Simulation summary

VW$_3$Si$_8$ (Immm); PBE; average volume per atom: 13.5 A^3/atom
MgCdZnTe3 (P3m1), (11-20) surface, 6.8 Å film; PBEsol+D3; ionisation energy: 5.45 eV
CuAu-ordered GaP$_{0.5}$As$_{0.5}$ (P$\bar{4}$m2); GFN1-xTB (tight binding); average volume per atom: 23.2 A^3/atom
Ni$_3$InBi (P$\bar{6}$m2), v$_{\mathrm{Bi}}$ (q = 0), 30 atoms per supercell; PBE; density of states N(E) averaged over approximately E$_F$ ± 0.4 eV: 0.883 states/eV per atom
Cr$_3$Te (Fm$\bar{3}$m), (110) surface plane, film 4.2 angstroms in thickness; LDA; density of states N(E) averaged over approximately E$_F$ ± 0.2 eV: 1.339 states/eV per atom; maximum site-projected spin moment: 0.000 μ_B
Ta$_2$BP (R$\bar{3}$m), O$_{\mathrm{i}}$ (q = 0), vs. pure elements, 28 atoms/cell; r2SCAN+D3(BJ) (remark: doubtful: it includes the strain energy of another functional's geometry); energy of formation: -0.89 eV
Rb$_2$SbCl$_6$ (Fm$\bar{3}$m), (111) surface plane, film 11.7 angstroms in thickness; r2SCAN; E$_{vac}$ − E$_F$: 5.28 eV
CSi$_3$ (P$\bar{4}$m2), v$_{\mathrm{Si}}$ (q = 0) (next to 2 C), 32-atom host supercell, Si-rich regime; PBEsol; energy of formation: 0.76 eV
BiSb3Se3Te3 (Cm), neutral Sb vacancy (site 1 of 3), 30-atom cell, from the pure elements; PBE+D3(BJ); energy of formation: 2.11 eV
ordered Al0.25In0.25Ga0.5Sb (P-42m); optB88-vdW; calculated band gap E$_g$: 0.00 eV
SnGeS2TeSe, sheet; PBE; density of states N(E) averaged over approximately E$_F$ ± 0.4 eV: 0.233 states/eV per atom; E$_{mix}$ (reference: SnGeS$_2$Se$_2$ and SnGeS$_2$Te$_2$ sheets of the same type): 9.393 meV per atom
HfNbN$_2$ (P$\bar{6}$m2); PET-MAD-S 1.6 (machine-learned potential); G$_H$: 181.7 GPa; isotropic Young's modulus in the Voigt–Reuss–Hill (VRH) scheme: 434.7 GPa; single-crystal elastic constant C11: 487.3 GPa; single-crystal elastic constant C12: 138.8 GPa; single-crystal elastic constant C13: 83.46 GPa; single-crystal elastic constant C33: 557.5 GPa
GaSc3O6 (R3); optB88-vdW; calculated band gap E$_g$: 4.22 eV
PtSi$_2$C$_2$Sn (Imm2), (010) surface plane, film 9.7 angstroms in thickness; PBE; E$_{vac}$ − E$_F$: 4.82 eV
Nb$_3$C$_2$ (P4/mbm); PBEsol; density of states N(E) averaged over approximately E$_F$ ± 0.4 eV: 0.446 states/eV per atom
Nb$_2$MoN$_3$ (Cmcm), (100) surface plane, film 13.1 angstroms in thickness; PET-MAD-S 1.6 (machine-learned potential); γ$_{surf}$: 2.31 J m⁻²
V4SnGe3H4 (P-6m2); MACE-MPA-0 (machine-learned potential) (remark: doubtful: it relaxed to a cell whose proportions differ from the given one's by over 8%); incompressibility: 124 GPa
NaCl-type AgI, (110) surface plane, film 6.3 angstroms in thickness; PBEsol; ionisation energy: 5.12 eV
SrCd$_2$As$_2$ (P$\bar{3}$m1); PBE+D3; calculated band gap E$_g$: 0.27 eV
ZnAg3 (P63/mmc), neutral C interstitial, 24-atom cell; r2SCAN; maximum host-atom displacement Δr$_{max}$: 0.193 Å
W3MoSSe7 (P3m1), neutral W vacancy (site 2 of 3), 36-atom cell, from the pure elements; PBEsol (remark: doubtful: it includes the strain energy of another functional's geometry); energy of formation: 4.79 eV
ordered Sn$_{0.5}$Si$_{0.5}$O$_2$ (Cmmm); MACE-MPA-0 (machine-learned potential); incompressibility: 227 GPa
PbSnS$_2$ (P2$_1$/m), 2D form, layer count 2; PBE; EA: 2.69 eV
ordered In$_{0.75}$Al$_{0.25}$P (P3m1), (11$\bar{2}$0) surface plane, film 8.1 angstroms in thickness; PBEsol; EA: 3.77 eV